According to r²SCAN+rVV10, Ge(111):H with one H on every top-layer Ge atom, after uptake of 1.6 HF per nm² (1.25 nm^2 surface supercell) (remark: a rebuilt layer, which a real surface needn't reach; from a provisional projection) has a mean F-H ICOHP for added F bonded to 1 H of -9.07 eV and an ICOBI bond index of the F–H bonds, averaged over added F with H coordination number 1 of 0.64.